{"compound": "ordered Cs0.75Rb0.25H", "space_group": "Pm-3m", "method": "GGA-PBE", "hole mass (harmonic mean over directions) [m_e]": 0.640}
{"compound": "FeCu3", "space_group": "P4/mmm", "method": "GGA-PBE", "formation energy [eV per atom]": 0.08}
{"compound": "NbNO", "space_group": "I41md", "system": "(110) surface, 7.0 Å film", "method": "LAK", "ionization potential [eV]": 6.57}
{"compound": "KAlTe2(101) surface", "space_group": "I4/mcm", "system": "5.3 Å thick", "method": "PBE+D3", "remark": "doubtful: it includes the strain energy of another functional's geometry", "surface energy [J/m²]": 0.25}
{"compound": "Si3GeC2", "space_group": "Cc", "system": "(010) surface, 5.0 Å film", "method": "GGA-PBEsol", "mean distance to the nearest neighbour [Å]": 1.939, "distance between the film's outermost nuclei [Å]": 4.831, "shortest distance between two atoms [Å]": 1.809}
{"compound": "RhGe", "space_group": "Pnma", "system": "(001) surface, 6.5 Å film", "method": "PW91", "remark": "doubtful", "density of states within about 0.2 eV of the Fermi level [states/eV per atom]": 0.303}
{"compound": "In2AlP3(010) surface", "space_group": "Imm2", "system": "12.2 Å thick", "method": "GGA-PBEsol", "electron affinity [eV]": 4.07}
{"compound": "ordered In0.5Ga0.5Sb(11-20) surface", "space_group": "P3m1", "system": "8.9 Å thick", "method": "PW91", "electron affinity [eV]": 3.85}
{"compound": "Ba2ZnMoO6", "space_group": "Fm-3m", "system": "neutral missing Mo atom (V_Mo), simulation box of 40 atoms", "method": "r²SCAN", "net spin moment of the cell [μB]": 2, "largest spin moment on one atom [μB]": 0.208}
{"compound": "rutile-type SiO2(100) surface", "system": "4.2 Å thick", "method": "non-SCC DFTB (tight binding)", "surface energy [J/m²]": 0.93, "expt.": "SiO2 (amorphous): mean surface energy 0.259 J/m² (296 K, surface enthalpy, dried precipitated silica gel, heat of solution calorimetry)"}
{"compound": "Fe2PtNi9", "space_group": "P-3m1", "method": "GGA-PBE", "elastic constant C13 [GPa]": 115.1, "elastic constant C33 [GPa]": 364.9, "elastic constant C44 [GPa]": 78.48, "largest spin moment on one atom [μB]": 2.932}
{"compound": "stumpflite (PtSb)", "system": "(10-10)-oriented surface, 14.6 Å thick", "method": "GGA-PBE", "mean distance to the nearest neighbour [Å]": 2.754, "distance between the film's outermost nuclei [Å]": 13.08, "shortest distance between two atoms [Å]": 2.729}